Calculated properties

Task: estimate the r2SCAN meta-GGA result for AgMgSn2Se4 in P2/m.
Answer: elastic constant (C44) 32.2 GPa, elastic constant (C55) 32.6 GPa, elastic constant (C66) 28.5 GPa, elastic constant (C15) -8.1 GPa, elastic constant (C25) 7.3 GPa and elastic constant (C35) 0.1 GPa

Task: estimate the r²SCAN shifted to the HSE06 gap result for CeGdS3 in Pnma.
Answer: refractive index at long wavelengths 2.61, electronic permittivity 6.79, refractive index at 589 nm 2.64, birefringence at long wavelengths 0.113, birefringence at 589 nm 0.136 and onset of direct absorption at 1 per μm 1.68 eV

Task: estimate the r2SCAN meta-GGA result for CoNiZn2 in P4/mmm.
Answer: formation energy -0.12 eV/atom

Q: What does r²SCAN+rVV10 give for EuYb2SbI3 in P4/mmm?
A: The volume is 36.2 Å³/atom.